formula; functional; result
Rh-covered Ir(111) strained by −0.3% at a temperature of 110 °C and a pressure of 100 Pa; RPBE; "lowest exchange energy E_ex with the second layer 0.08 eV; activation energy for O + H 1.24 eV; forward activation energy of the OH + H step 0.86 eV"
Os3Re/Re/Ru(0001), 400 °C, 100 Pa; RPBE; "lowest exchange energy E_ex with the second layer 0.20 eV; forward activation energy of the OH + H step 0.93 eV"